## tin silicide (SnSi3) [P2/m, #10], (100) surface plane, slab thickness 22.8 Å, H-passivated
r2SCAN results
surface energy γ relative to the bulk crystal and gas-phase H2: 0.244 J/m^2

## indium gallium oxide (InGaO3) [Cm, #8], Ga_In⁰ center (6-fold site), cell size N_atoms = 30
PBE0@PBE results
theoretical maximum gap around the Fermi energy: 3.589 eV
theoretical energy of the lowest unoccupied state relative to the highest occupied state: 3.589 eV
observed: undoped InGaO3 (β-Ga2O3 type, C2/m): band gap 3.3 eV (approximate)